Cd6 Mg3 S2 Te8 Zn1 (P1, no. 1); hybrid DFT (HSE06) (remark: doubtful: it includes the strain energy of another functional's geometry); mixing energy relative to Mg2Cd3STe4 and Zn2Cd3STe4 in the Imm2 structure: 0.955 meV/atom